GGA-PBEsol run on L12 TiCo3 (Pm-3m), Sb substituting for Co, 1 in 24 (remark: doubtful) finished: substitution energy = -0.5 eV
HSE run on Ti-Ir-Pd-In compound Ti3IrPdIn3 (P-6, hexagonal), Mn-on-Ti substitution, 1/9 substitution (remark: doubtful: the cells may be in different spin or electronic states, so their differences needn't come from the stated change) finished: substitution energy = 0.4 eV
SevenNet-l3i5 (machine-learned potential) run on La-Cr-Al compound La2CrAl3 (P6_3/mmc, hexagonal), Mn-on-Cr substitution, 1/6 substitution finished: substitution energy = -0.3 eV
r2SCAN+rVV10 run on ZrTiFe2Ir2Al2 (P-4m2), Pt substituting for Fe, 1 in 8 (remark: doubtful) finished: substitution energy = -1.0 eV
PET-OMat-S (machine-learned potential) run on Zn7Se5Te2 (R3m), P substituting for Se (site 2 of 5), 1 in 15 finished: substitution energy = 1.3 eV
r²SCAN run on Sr-Cu-Al compound Sr3Cu9Al2 (C2/m, monoclinic), Fe-on-Cu substitution (4-fold site), 1/18 substitution finished: substitution energy = 0.7 eV
rVV10 run on Mo3VS3Se5 (P3m1, trigonal), Al-on-Mo substitution (site 1 of 3), 1/9 substitution finished: substitution energy = 2.5 eV
SCAN+rVV10 run on Na2InBiI6 (R3), As substituting for Bi, 1 in 4 (remark: doubtful: it includes the strain energy of another functional's geometry) finished: substitution energy = 1.0 eV
LDA run on aluminum tin oxide (AlSnO3) (P-31m, trigonal), Ge-on-Al substitution, 1/6 substitution (remark: doubtful: it includes the strain energy of another functional's geometry) finished: substitution energy = 4.5 eV
r²SCAN run on Ir4PtAl5 (P4/mmm), Si substituting for Al (next to 8 Ir), 1 in 20 finished: substitution energy = 1.2 eV
HSE run on tantalum tungsten molybdenum phosphide (TaWMoP3) (P-6m2, hexagonal), Nb-on-Ta substitution (site 1 of 2), 1/6 substitution finished: substitution energy = -0.3 eV
r²SCAN run on rutile PbO2, Rh-on-Pb substitution, 1/8 substitution (remark: doubtful) finished: substitution energy = 0.7 eV
HSE run on Nb-Ir compound NbIr (P4/mmm, tetragonal), Mn-on-Nb substitution, 1/16 substitution finished: substitution energy = 1.8 eV
r2SCAN+SOC run on Mn5Si3-type Y5Si3, Pt-on-Si substitution, 1/12 substitution finished: substitution energy = -0.2 eV
MS0 run on lithium scandium rhodium antimonide (LiScRhSb) (F-43m, cubic), Ru-on-Rh substitution, 1/8 substitution (remark: doubtful: it includes the strain energy of another functional's geometry) finished: substitution energy = 1.2 eV
PET-OMat-S (machine-learned potential) run on Hf-Sn compound Hf5Sn3 (P6_3/mcm, hexagonal), Zr-on-Hf substitution (8-fold site), 1/20 substitution finished: substitution energy = -0.3 eV
r²SCAN run on Sc2MnRh5B2 (P4/mbm), Cr substituting for Mn, 1 in 4 (remark: not the ground state) finished: substitution energy = 1.0 eV
HSE run on cobalt silicide (CoSi4) (I4/mmm, tetragonal), Pd-on-Co substitution, 1/5 substitution finished: substitution energy = 0.8 eV
HSE run on La-Ru-Ir-Pt compound La8RuIrPt2 (P2/m, monoclinic), Ag-on-Pt substitution, 1/8 substitution finished: substitution energy = 2.7 eV
LDA run on Ca-Nb-Pd compound CaNbPd6 (P4/mmm, tetragonal), La-on-Ca substitution, 1/4 substitution (remark: doubtful: it includes the strain energy of another functional's geometry) finished: substitution energy = -0.9 eV
MACE-MPA-0 (machine-learned potential) run on Ta-W-Mo-Co compound Ta2WMoCo8 (P3m1, trigonal), Nb-on-Ta substitution (next to 12 Co, 3 Ta and 1 W), 1/6 substitution finished: substitution energy = 0.2 eV
MACE-MPA-0 (machine-learned potential) run on tantalum selenide (Ta2Se) (P4/nmm, tetragonal), Zr-on-Ta substitution (14-fold site), 1/16 substitution (remark: doubtful: it includes the strain energy of another functional's geometry) finished: substitution energy = 0.3 eV
r2SCAN+SOC run on Au-Ag compound Au13Ag3 (Amm2, orthorhombic), Li-on-Ag substitution (next to 2 Ag and 10 Au), 1/6 substitution (remark: doubtful: it includes the strain energy of another functional's geometry) finished: substitution energy = -1.1 eV
GGA-PBEsol run on Mg-Sc-Hf compound Mg2Sc3Hf (P4/mmm, tetragonal), In-on-Mg substitution, 1/8 substitution finished: substitution energy = -1.1 eV
r2SCAN+SOC run on fcc Pd, substitutional Ge impurity, 1/27 substitution (remark: doubtful: it includes the strain energy of another functional's geometry) finished: substitution energy = -1.7 eV
r2SCAN+rVV10 run on cobalt silicide (Co3Si) (P6_3/mmc, hexagonal), vanadium-on-Si substitution, 1/6 substitution finished: substitution energy = 0.7 eV
r²SCAN run on Hf2GeSb (P6_3/mmc, hexagonal), Sn-on-Ge substitution, 1/8 substitution finished: substitution energy = 1.3 eV
r²SCAN run on Cu2ZnSnSSe3 (P1, triclinic), P-on-S substitution, 1/4 substitution finished: substitution energy = 1.1 eV
HSE run on zirconium sulfide (ZrS3) (P2_1/m, monoclinic), C-on-S substitution (site 1 of 3), 1/24 substitution (remark: doubtful: it includes the strain energy of another functional's geometry) finished: substitution energy = 4.1 eV
r2SCAN+D4 run on CuAs7PS7Br (P2_1/c, monoclinic), Se-on-Br substitution, 1/4 substitution finished: substitution energy = 1.9 eV
LDA run on gallium aluminum arsenide (Ga3AlAs4) (P3m1, trigonal), Te-on-As substitution (site 6 of 8), 1/24 substitution (remark: doubtful: it includes the strain energy of another functional's geometry) finished: substitution energy = 0.9 eV
r²SCAN run on La8As3P3N (R-3m), O substituting for P, 1 in 6 finished: substitution energy = -1.7 eV